Calculated properties

harmonic transition-state theory on optB88-vdW//rev-vdW-DF2 run on the reaction WO2Cl2* → WO2Cl* + Cl* on Si-terminated tetragonal WSi2(112) precovered with 14.5 Si per nm², 1.24 nm² cell (remark: the same calculation in rev-vdW-DF2 missed its lab check on clean surfaces' barriers; the surface itself rearranges; the search may have missed a lower arrangement of the layer; may be too fast, as any rise to the separated fragments isn't counted) finished: log10 of the forward rate constant in s⁻¹ (200 °C) = 5.0, log10 of the forward rate constant in s⁻¹ (300 °C) = 6.2, log10 of the forward rate constant in s⁻¹ (400 °C) = 7.0
r2SCAN run on amorphous In-Zn oxide (In:Zn = 1:2), Zn atom (bonded to 5 O at 1.93 to 2.31 Å), defect-free, quenched sample 4 (remark: such values missed their lab check; a learned potential made the glass) finished: quadrupole coupling C_Q of ⁶⁷Zn = -16.8 MHz, field-gradient asymmetry η = 0.15
rev-vdW-DF2 run on β-Si3N4(0001) covered with NH2 (6.0 nm⁻²) and NH (6.0 nm⁻²), band of the skeletal bend at C bonded to three C and Hf (mixed with the skeletal bend at CH bonded to two C and Hf; the higher in wavenumber of 2 such; 3 modes per cell) at the reacting site after the step N-H* + Hf(MeCp)2Me(OMe) → N-Hf(MeCp)2(OMe)* + CH4, 1.5 nm² supercell (remark: such values missed their lab check in r2SCAN+rVV10; the product may have lower forms) finished: harmonic wavenumber (intensity-weighted mean) = 616 cm-1
RPBE//r2SCAN+rVV10 run on HfF4 (100), ligand transfer F* + CH3COOH → CH3COO* + HF, which hands CH3COO to a top Hf atom (originally bonded to 6 F), surface unit cell of 1.52 nm² (remark: r2SCAN+rVV10 missed its lab check on barriers) finished: activation barrier (from the adsorbed state) = 1.23 eV, transition-state energy (relative to the separated reactants) = 0.56 eV, reverse barrier (from the adsorbed products) = 0.24 eV